Computed values

compound  case  functional  remark  conduction-band offset from the electrode Fermi level (P away from the interface) [eV]  electron SBH at the interface on the head side of the polarization vector [eV]  hole Schottky barrier height with polarization pointing away from the interface [eV]  φ<sub>Bp</sub> at the interface where P points from the film into the electrode [eV]
tetragonal P4mm PbTiO<sub>3</sub>(001) slab between two Ir-terminated IrAl(001) contacts held at the same potential  thickness 17 cation planes, terminated by TiO<sub>2</sub>, IrAl in the CsCl structure strained to match the ferroelectric, abrupt junctions, single-domain state  PBEsol with a finer k-mesh on r2SCAN+rVV10 geometries  the same calculation in HSE06 missed its lab check; the electrode is strained by up to 8.3%; carriers spilled into the film in r2SCAN+rVV10, so barriers and fields reflect a pinned band edge, not the interface  0.55  -0.18  1.10  1.84